Calculated properties

We ran transition-state theory on HSE06-D3(BJ)//r2SCAN+rVV10 on the reaction MoF6 → MoF5* + F* at a full inhibitor layer of acetic acid (bound by AcOH + OH* → C2H3O2* + H2O; 3.4 per nm²) on amorphous SiO2 with 4.1 OH per nm² (1.45 nm² cell, gas at 10 Pa) (remark: not checked against measurements; an unconfirmed saddle; one patch of a glass that a learned potential made; the slab has a lower form; with estimated vibrations) and found that its lg(k/s⁻¹) for the reaction starting from the adsorbed state, 400 °C is 1.3. We ran LAK on r2SCAN geometries on an O atom (bonded to 2 Ga and 1 Zn; 3.95 Å from the defect) at interstitial H (charge -1; as a hydroxyl; nearest metals Zn at 2.4 Å, Ga at 2.5 Å, In at 2.6 Å, In at 2.7 Å and Zn at 3.0 Å) in amorphous InGaZnO4 cooled from the melt at 3 K/ps (remark: such values missed their lab check; a learned potential made the glass; it may ionize in a larger cell; metals trap two of the electrons, and in HSE06 such forms are almost never as stable as charge +1; includes a lasting rearrangement of the glass) and found that its ¹⁷O NMR quadrupolar coupling parameter C_Q is 4.52 MHz. We ran DFT (r2SCAN) on Pb solute atom at an Ru lattice site, coherent TB on (111), in ruthenium in Fm-3m, No. 225 (remark: this method missed its lab check; the reference site may not be converged) and found that its change in fault energy per 1% of sites, estimated for a dilute random solid solution is 25.6 mJ/m².